Calculated properties

| compound | symmetry | system | theory | remark | result |
|---|---|---|---|---|---|
| FeCo3B2 | Fmm2, No. 42 | Ru atom occupying a Fe lattice site (Ru_Fe), sublattice concentration 1/6 | SevenNet-0 (machine-learned potential) | - | substitution energy 0.58 eV |
| Nb6O3SiC2 | C2, No. 5 | - | PBE | doubtful: it includes the strain energy of another functional's geometry | E_mix (ref. Nb2OC and Nb2OSi, both Imm2) 119.2 meV per atom |